Computed values

According to r²SCAN+rVV10, TiBr4 adsorbed on a full inhibitor layer of aniline (bound by aniline → C6H6N* + ½ H2; 5.4 per nm²) on clean Cu(111) surface (1.48 nm² surface unit cell) has a shortest distance from the molecule's Br to an inhibitor's H of 3.00 angstrom, a height of the precursor Ti atom above the topmost heavy atom of the undisturbed layer of 3.9 angstrom and a Bader charge of the adsorbate of -0.18 e.